Computed values

Q: What does r2SCAN give for an O atom (bonded to 3 Ga; 2.99 Å from the defect) at an O vacancy holding one H (charge -1; as H on metal; the missing O was bonded to 1 In and 2 Ga; nearest metals Ga at 1.9 Å, In at 2.0 Å, Ga at 2.4 Å, Ga at 3.4 Å and Ga at 3.6 Å) in a-In-Ga-O (cation ratio In:Ga = 1:5) (remark: not checked against measurements; a learned potential made the glass; metals trap two of the electrons, and in HSE06 such forms are almost never as stable as charge +1; without the cell's charged background, about 0.2 eV higher per unit of positive charge; with the core hole its sign may differ)?
A: The initial-state ΔBE(O 1s) vs. the O mean in the defect-free film is -0.32 eV and the initial-state ΔBE(O 1s) vs. the same atom without the defect is -0.06 eV.

Task: estimate the r²SCAN+rVV10//rev-vdW-DF2 result for the surface step CH₃OH* + Cl* → CH₃O* + HCl* on an Rh(111) slab carrying 6.0 preadsorbed Cl atoms per nm² (1.01 nm² surface supercell) (remark: the same calculation in rev-vdW-DF2 missed its lab check on clean surfaces' barriers; the slab's lower magnetic state isn't used).
Answer: activation barrier from reactants adsorbed at infinite separation 1.85 eV and activation energy of the reverse reaction from the separately adsorbed products 0.66 eV

Q: What does scalar-relativistic CCSD(T) give for an isolated pair of neutral Fe and Mo atoms (lowest electronic state found, classical scattering by the repulsive part of the potential, by centre-of-mass energy) (remark: not checked against measurements; less sure, as one determinant describes the pair poorly)?
A: The elastic momentum-transfer cross section Qm at 100 eV is 3.54 Å², the elastic momentum-transfer cross section Qm at 300 eV is 2.32 Å², the elastic momentum-transfer cross section Qm at 1000 eV is 1.35 Å² and the elastic momentum-transfer cross section Qm at 3000 eV is 0.716 Å².

Task: estimate the r²SCAN with a full core hole result for an O atom (neighbours Ga at 1.97 Å (which has 5 O), In at 2.06 Å (5 O), Ga at 2.17 Å (5 O), In at 2.22 Å (6 O)) in InGaZnO₄ in the amorphous phase (melt-quench model no. 8, without defects, 1 eV smearing, energy calibration from the experimental ZnO peak position) (remark: not checked against measurements; a learned potential made the glass).
Answer: absolute height of the 1st of 3 peaks in the oxygen K-edge absorption spectrum 1.44 Mb, O K-edge XAS intensity at the top of peak 2 of 3 (as a cross section) 0.53 Mb and O K-edge absorption cross section at the 3rd of 3 peaks 0.72 Mb

Task: estimate the r²SCAN+rVV10 result for N-covered Ni(100) at a coverage of 8.3 N atoms/nm², starting from the clean surface (surface unit cell of 0.96 nm²) (remark: from a provisional projection; its electronic state is in doubt).
Answer: mean N-Ni ICOHP for added nitrogen bonded to 4 Ni -3.65 eV and mean BO(N–Ni) by ICOBI, added N bonded to 4 Ni 0.48

Q: What does LAK + Boltzmann transport give for Al-terminated D023 Al3Zr(101) with a flat, clean surface (cut with its top layer 0.49 Å above the next (Al) layer, termination variant 1, primitive surface cell) (remark: the same calculation in r2SCAN missed its lab check on pure metals)?
A: The surface diffuseness 1 − p (0 = fully specular) is 0.514, the ⟨Δρ·d⟩ per surface, average over current directions, thick film is 24.59 μΩ cm nm, the thickness-normalized surface resistivity contribution, Δρ·t per surface, thick film, [010] current direction is 5.82 μΩ cm nm, the thickness-normalized surface resistivity contribution, Δρ·t per surface, thick film, [101̄] current direction is 43.61 μΩ cm nm, the 1 - p, unrelaxed (0 for a specular surface) is 0.520 and the resistivity size-effect coefficient per surface, Δρ × t, thick-film limit, diffuse limit (p = 0) is 47.87 μΩ cm nm.

Q: What does scalar-relativistic PBE0 give for a neutral Ca atom interacting with a neutral Tc atom in vacuum (lowest-energy electronic solution found, vs. two non-interacting atoms) (remark: not checked against measurements)?
A: The energy relative to the separated atoms at R = 0.6 Å is 867.6 eV, the energy relative to the separated atoms at R = 0.7 Å is 519.3 eV, the energy relative to the separated atoms at R = 0.8 Å is 306.1 eV, the energy relative to the separated atoms at R = 0.9 Å is 183.0 eV, the energy relative to the separated atoms at R = 1 Å is 113.1 eV and the energy relative to the separated atoms at R = 1.1 Å is 71.38 eV.

Task: estimate the r²SCAN+rVV10 on rev-vdW-DF2 geometries result for an ordered monolayer of the thiol C18H38S (R-SH → RS* + ½ H2, R = octadecyl) on clean molybdenum (110) surface (4.09 molecules/nm², 2 per cell) (remark: not checked against measurements).
Answer: grafting energy per molecule from the vapour onto the ungrafted surface (favourable when negative) -4.13 eV and WF of the uncoated surface 4.77 eV

Q: What does RPBE//rev-vdW-DF2 give for the elementary step *BN → *B + *N on the Al/Rh-terminated (110) surface of RhAl?
A: The activation energy (Ea) relative to the adsorbed reactant state is 1.83 eV.

Q: What does r²SCAN on HSE06 geometries give for the As_Al defect in alpha-aluminium oxide in R3̄c (charge +1, spin 1/2, about C3 symmetry, nucleus: Al with 6 O at 1.83 to 1.98 Å, 3.53 Å from the atom with the most spin, mean of 3 alike) (remark: this charge is never the stable one)?
A: The ²⁷Al quadrupolar coupling constant is 2.62 MHz and the Voronoi spin population of the atom is 0.002 electrons.

Q: What does LDA give for ZrO₂ with the monoclinic P21/c structure, Ca acceptors on 3.12% of the cation sublattice, O-site vacancies (1.56%) providing charge compensation (epitaxially strained to the (001) plane of the polar phase at +1% biaxial strain, in its own lowest-energy orientation, single Zr₃₁CaO₆₃ SQS) (remark: not checked against measurements)?
A: The one third of the trace of the static dielectric tensor at fixed strain is 19.8, the clamped out-of-plane static dielectric constant with the long axis normal to the film and the 2-fold axis in-plane is 16.3, the average ion-clamped dielectric constant ε∞ is 5.24, the lowest principal static dielectric constant at constant strain is 16.1, the intermediate principal static dielectric constant (strain-clamped) is 21.2 and the maximum principal value of the clamped static dielectric tensor (constant strain) is 22.0.

Task: estimate the transition-state theory on optB88-vdW//r²SCAN+rVV10 result for the reaction O-H* + Hf(MeCp)2Me2 → O-Hf(MeCp)2Me* + CH4 (Hf(MeCp)2Me2 = dimethylbis(methylcyclopentadienyl)hafnium) at a full inhibitor layer of butanethiol (bound by BuSH + OH* → C4H9S* + H2O; 3.3 per nm²), less one molecule per cell, on a-HfO₂ with a surface OH coverage of 6.7 per nm² (1.19 nm² supercell, gas pressure 10 Pa) (remark: not checked against measurements; one patch of a glass that a learned potential made; with estimated vibrations).
Answer: Arrhenius activation energy referenced to the adsorbed state at 250 °C 0.41 eV, log10 of the rate constant from the adsorbed state in s⁻¹ at 250 °C 7.7, lg(k_rev/s⁻¹), T = 250 °C -10.9, log10 of the desorption rate constant of the gaseous product in s⁻¹ at 250 °C 13.0 and log10 of the reaction probability per impingement at T = 250 °C -0.6